Calculated properties

Formula; Space group; System; Method; Remark; Result
LiZn₂AlO₄; No. 121; -; HSE06; -; average volume per atom 11 A^3/atom
MgAl₂Se₄; No. 121; -; GAM; -; calculated band gap 1.9 eV
tetragonal LiYO2; I41/amd; -; r2SCAN+D3(BJ)-ATM; -; CBM effective mass 0.49 m0
Sn₂Si₃C₄Ge; No. 160; at a pressure of 6 GPa; r2SCAN+SOC; -; electronic density of states near the Fermi level (within about 0.2 eV) 0.099 states/eV per atom
TiGaN₂; No. 123; -; LDA (VWN); doubtful: it includes the strain energy of another functional's geometry; mixing enthalpy with respect to Fm-3m GaN and Fm-3m TiN 164.9 meV/atom
Hf2PtNiGe2; R3m; -; MACE-MPA-0 (machine-learned potential); -; "Hill-averaged shear modulus G_H 61.42 GPa; isotropic Young's modulus in the Voigt–Reuss–Hill (VRH) scheme 163.4 GPa; elastic stiffness constant C11 245.3 GPa; elastic stiffness constant C12 121.2 GPa; elastic stiffness constant C13 109.8 GPa; elastic stiffness constant C33 268.8 GPa"
Sr2TeF2; I4/mmm; -; PBEsol; -; calculated band gap 2.3 eV
Mg₂Cd₂S₃Te; No. 160; -; HISS; -; calculated smallest direct gap 1.752 eV
LiLaOS; No. 129; -; r2SCAN; -; average volume per atom 18 A^3/atom
AuPbCl₃; No. 6; -; PBEsol; -; static k value 11
half-Heusler HfRhAs; F-43m; -; r2SCAN; -; hole effective mass (harmonic mean over directions) 0.248 m0
LiTiRuBi; F-43m; -; optPBE-vdW; -; CBM effective mass 0.33 m0